Calculated properties

- AsP$_{5}$ in Cm, No. 8, point defect $\mathrm{H_{i}}$, Δμ at the growth limit of lowest defect ΔH$_{f}$: r2SCAN+rVV10 with HSE06 band edges defect formation energy ΔH$_{D}$,q (q = +1, E$_{F}$ = E$_{V}$) 1.20 eV, defect formation energy ΔH$_{D}$,q (q = -1, E$_{F}$ = E$_{V}$) 2.03 eV
- monoclinic zirconia in P2$_{1}$/c, No. 14, Sn diffusing interstitially, q = 0: HSE06 hybrid DFT migration energy barrier along the [1 0 1] direction 1.99 eV